DFT results

In2AsPS6 in Imm2 by HSE06 hybrid DFT => enthalpy of mixing ΔH_mix from the Immm end members InPS3 and InAsS3 1.293 meV per atom